When Be2B2O5 (Cmc21) (temperature: 900) is calculated with Boltzmann equation in r2SCAN, the BTE-calculated mean phonon thermal conductivity κph at 900 K using the r²SCAN functional is 15.03 W/m-K, the smallest eigenvalue of the κL tensor at 900 K (r2SCAN-BTE) is 11.06 W/m-K, the r2SCAN Boltzmann-transport lattice thermal conductivity anisotropy (highest/lowest direction) at 900 K is 1.85, the ⟨Γ/ω⟩ (phonon BTE, r2SCAN, 900 K) is 2.30 % and the Wigner coherence term as a fraction of the total lattice thermal conductivity at 900 K (r2SCAN, Boltzmann transport) is 11.00 %.

We ran r²SCAN on cadmium gallate spinel and found that its net magnetic moment μ is 0.00 μ_B/atom.

When wurtzite ZnSe (P63mc) (bands: hse06, direction: fastest, kelvin: 300, field: 100, length: 50) is calculated with ensemble Monte Carlo (on r2SCAN's valleys corrected by HSE06), the average electron velocity over the first 50 nm at 100 kV/cm is 3.55 10⁷ cm/s and the electron mobility parallel to the electric field (Monte Carlo) is 900 cm²/(V s).

We ran r²SCAN on the (0001) Rh3Sn2Ge surface (P-62m) and found that its vacuum work function is 4.54 eV.

We ran Boltzmann transport at a constant relaxation time (r2SCAN's bands fitted to HSE06's, with spin-orbit coupling) on CaCu2O2 (I41/amd) (temperature: 600, bands: hse06, doping: 21) and found that its maximum p-type power factor at 600 K (τ = 10 fs) is 21.6 μW/(cm K²), its (S²σ)_max for hole doping along the highest-PF axis (CRTA, τ = 10 fs, T = 600 K) is 28.2 μW/(cm K²) and its p-type power factor anisotropy at 600 K (best-axis peak over worst-axis value at the same doping) is 3.3.

When Sr2MnTe6 (Amm2) is calculated with r2SCAN+rVV10, the theoretical density is 5.69 g/cc, the signed distance to the hull of all other phases (positive above) is 88 meV atom⁻¹, the atomisation energy per atom is 3.44 eV/atom and the DOS at EF is 0.15 per eV per atom.

We ran r²SCAN on the (210) NiBeSi surface (Pnma) (non-spin-polarized) and found that its surface formation energy is 0.89 J m-2.

We ran r2SCAN+rVV10 on the (110) Hg3Te2I2 surface (I213) (remark: may be polar) and found that its surface formation energy is 0.37 J m-2.

We ran r2SCAN+rVV10 on a (001) slab of nitryl fluoride (NO2F) (C2/c) and found that its surface formation energy is 0.11 J m-2.

We ran r²SCAN on GaO (Aea2) and found that its theoretical density is 4.90 g/cc, its signed distance to the hull of all other phases (positive above) is 8 meV atom⁻¹ and its atomisation energy per atom is 4.60 eV/atom.

We ran r²SCAN on InB3O6 (R-3) and found that its net magnetic moment μ is 0.00 μ_B/atom.

We ran r2SCAN+rVV10 on KLaP2Se6 (P21/c) and found that its net magnetic moment μ is 0.00 μ_B/atom.

We ran r²SCAN on TiNb3 (P2/m) and found that its relative spread of the superconducting gap over the Fermi surface (r2SCAN, with any SOC correction) is 23 %, its defect-free London length λL calculated with r2SCAN, including the spin-orbit correction if any is 49 nm, its r2SCAN superconducting coherence length in the clean limit, including any spin-orbit correction is 14 nm, its electron–phonon coupling constant times mean square phonon energy (r2SCAN, including any spin–orbit correction) is 352 meV² and its logarithmically averaged phonon energy ħω_log is 14.0 meV.

When the (-122) CuAl3SiAs4Se surface (P1) is calculated with r²SCAN (remark: may be polar), the surface formation energy is 0.77 J m-2.

We ran r²SCAN on YAgZnTe3 (R3m) and found that its formation energy from the elements is -0.90 eV/atom.

When LiTiVN3 (Imm2) is calculated with PBEsol, the net magnetic moment μ is 0.00 μ_B/atom.

We ran Meep, on r2SCAN on SrRh2Si2 (I4/mmm) and found that its wire grid polarizer contrast ratio at 365 nm is 25.1 dB and its transmittance of the wire-grid polariser at a wavelength of 365 nm is 65 %.

When RbSc2TaO6 (R-3) is calculated with PBE0, the formation energy from the elements is -3.18 eV/atom.

We ran r²SCAN on ordered W0.8125Mo0.1875 (Amm2) and found that its formation energy from the elements is 0.00 eV/atom.

When the (110) surface of PbSn2Po2Te (I4/mmm) is calculated with r2SCAN+rVV10, the surface formation energy is 0.34 J m-2.

When the (001) surface of Ca6BiS2ClF10 (I4mm) is calculated with r2SCAN+rVV10, the surface formation energy is 0.22 J m-2.

We ran r²SCAN on CoFe3Al8N12 (P3m1) and found that its formation energy from the elements is -1.09 eV/atom.

We ran r²SCAN on SiTeS (P3221) and found that its formation energy from the elements is -0.38 eV/atom.

We ran HSE06 on AgAuGaAlTe4 (I-4) and found that its net magnetic moment μ is 0.00 μ_B/atom.